Simulation summary

According to optB86b-vdW, Y₂Co₄AlGa₃ (space group #38) (remark: doubtful: it includes the strain energy of another functional's geometry) has a formation energy per atom of -0.45 eV per atom.